compound, case, functional, remark, Ru 3d5/2 XPS peak position on a Fermi-referenced binding-energy scale calibrated with one measured line [eV], Ru 3d5/2 chemical shift referenced to the substrate's own Ru 3d5/2 line [eV], initial-state contribution to the Ru 3d5/2 core-level shift relative to the substrate peak [eV], core-hole screening contribution to the Ru 3d5/2 BE shift relative to the substrate signal [eV]
adsorbate-free Ru (0001) facet, "surface Ru atom (bonded to H and 9 Ru, and to C of the adsorbate; level with the adsorbate-free surface's top heavy atom) beside reacted EtI (split into C2H5 (on Ru) and I (on Ru)), surface coverage 0.99 nm⁻²", r2SCAN ΔSCF on r2SCAN+rVV10 geometries, "its lab check passed, but had no case like this; other products may be lower", 279.78, -0.22, -0.19, -0.03